Calculated properties

When the band of the antisymmetric Ga-O stretch of O bonded to three Ga and Zn (mixed with the Zn-O stretch of O bonded to three Ga and Zn; one mode per cell) at the reacting site before the step O-GaMe2* + H2O → O-GaMe(OH)* + CH4 (earlier: GaMe3 binds at O-H and loses Me as CH4) on amorphous InGaZnO4 slab bearing 6.9 OH per square nanometer of surface (lateral cell size 1.2 nm²) is calculated with rev-vdW-DF2 (remark: not checked against measurements; one small patch, and a learned potential made the glass; less sure, as it couples to atoms that were held), the IR band intensity per simulation cell (electric field along the surface normal) is 7.1 km/mol. We ran rev-vdW-DF2 on the band of the bend of OH bonded to Hf and Si (the lower in wavenumber of 2 such; one mode per cell) at the reacting site before the step Hf-O-H* + GaMe3 → Hf-O-GaMe2* + CH4 (earlier: HfCl4 binds at O-H and loses Cl as HCl, then H2O replaces the grafted group's Cl with OH, releasing HCl (three times)) on α-cristobalite SiO2(101) with 4.9 single silanols per nm² (1.6 nm² cell) (remark: not checked against measurements; less sure, as it couples to atoms that were held) and found that its IR band intensity per simulation cell (electric field along the surface normal) is 27 km/mol. We ran r²SCAN+rVV10 on the band of the C-H stretch of CH3 bonded to three Mo (one mode per cell) at the reacting site after the step OMe* → O* + CH3* (earlier: OMe is adsorbed alone) on Mo(110) (clean) (lateral cell size 1.1 nm²) (remark: not checked against measurements; the product may have lower forms) and found that its IR band intensity per simulation cell (electric field along the surface normal) is 0.0 km/mol. We ran PBEsol on the band of the antisymmetric N-H stretch of weakly hydrogen-bonded NH2 bonded to Si (4 modes per cell) at the reacting site before the step N-H* + HfCl4 → N-HfCl3* + HCl on NH2/NH-terminated β-Si3N4(0001) (6.0 NH2 nm⁻², 6.0 NH nm⁻²) (lateral cell size 1.5 nm²) (remark: not checked against measurements) and found that its IR band intensity per simulation cell (electric field along the surface normal) is 30 km/mol.